First-principles data

Ag segregated at the Σ7 (321)[-111] symmetric tilt grain boundary in fcc Cu, substituting for Cu 2.1 Å from the boundary plane, one solute atom per 0.96 nm² | r²SCAN (remark: this method missed its lab check) | E_seg vs. substitutional solute in bulk Cu (E_seg < 0: segregation favored): -0.16 eV